Compound	Symmetry	Case	measured	Method	Calculated E_gap [eV]
yttrium niobate (YNbO4)	P2/c, #13	-	YNbO4 (C2/c): optical gap 4.4 eV (luminescence excitation spectrum)	HSE	5.05
AgCuIn2Te4	I-42m, #121	(100) facet, 12.6 Å thick film	-	HSE	0.92
Y5PtSe4	I4/mmm, #139	-	-	r²SCAN+D3(BJ)	0.00
CaScB4	P6/mmm	-	-	SCAN+rVV10	0.00